Computed values

| crystal | space group | system | experiment | functional | remark | result |
|---|---|---|---|---|---|---|
| LAU-framework SiO$_{2}$ at a temperature of 365 K and a pressure of 4 bar | - | 20% Xe in Kr, desorption at 0.02 bar | - | VASP (rev-vdW-DF2) | - | uptake difference q$_{ads}$ − q$_{des}$ 1.02 mmol/g; proportion of the adsorbed gas released 81.8 % |
| Ga$_{5}$Pt$_{3}$Si | P3m1 | - | - | DFT (r2SCAN) | - | volume 17 Å3/atom |
| YCI | C2/m | - | - | r²SCAN+rVV10 | - | sliding energy barrier 0.98 meV/Å² |
| K2SnBr6 | P4/mnc | - | - | r²SCAN+rVV10 | - | volume 32 Å3/atom |
| strained hBN:C,Be [ε = (0, +1)%, C_B at (-1,-1), (0,0), (1,0), (1,1), C_N at (-1,-1), (0,0), (1,0) and Be_B at (0,-1)] | - | - | - | Our DFT code (PBE) | - | ZPL energy 2.531 eV; S (Huang-Rhys factor) 0.614; radiative lifetime (τ$_{r}$) 2.71 ns; ΔE (ground state → triplet) 2.30 eV |
| BeCu$_{2}$ | I4/mcm | - | - | DFT (PBE) | - | magnetization M 0.0 μB per atom |
| SmNi4Si(001) surface | Cmmm, No. 65 | - | - | RPBE | - | E$_{ads}$(C) from RPBE 2.01 eV; E$_{ads}$(O) from RPBE -1.00 eV; carbon adsorption energy minus oxygen adsorption energy calculated with the RPBE functional 3.02 eV |
| (100)-oriented Be$_{2}$Ta$_{3}$ surface | P4/mbm | - | - | DFT (r2SCAN) | - | surface energy σ 3.1 J/m^2 |
| Ir3Sn/Ir(111) at +1% strain, 100 °C | - | - | - | RPBE | - | lowest second-layer exchange energy 1.68 eV; energy of adsorption of CO on the surface -1.45 eV |
| C15 ZrMo2 | Fd-3m | - | density 8605 kg/m³ (C15 Laves, polycrystal, X-ray density) | DFT (PBE) | - | crystal density 8.52 g/cm^3; formation energy ΔE$_{cp}$ relative to the most competing phases -124 meV atom⁻¹; cohesion energy 6.41 eV per atom; density of states at the Fermi level 0.54 per eV per atom |
| Pt$_{2}$Y$_{2}$Gd$_{3}$Sb | I$\bar{4}$2m | - | - | DFT (PBE) | - | heat of formation -1.0 eV per atom |
| Be-doped GaP (1×10¹³ cm⁻³) under +0.6% strain | - | - | - | effective-mass theory with HSE06 parameters and dopant level, in ionisation statistics | - | temperature at which carriers freeze out 50.9 K |
| CoPaSi$_{3}$ | I4mm | - | - | DFT (r2SCAN) | - | magnetization M 0.0 μB per atom |
| Zn$_{2}$P$_{2}$S$_{6}$ (zinc hexathiohypodiphosphate) | C2/m | - | - | rev-vdW-DF2 | - | heat of formation -0.4 eV per atom |
| (121)-oriented Cu$_{4}$Er$_{3}$Si$_{4}$ surface | Immm | - | - | DFT (r2SCAN) | on (121), nearest to Cu and Si | E$_{ads}$(dissociated CH$_{4}$, adjacent fragments, r2SCAN) 0.11 eV |
| GaPt$_{2}$B | Amm2 | - | - | DFT (PBE) | - | volume 13 Å3/atom |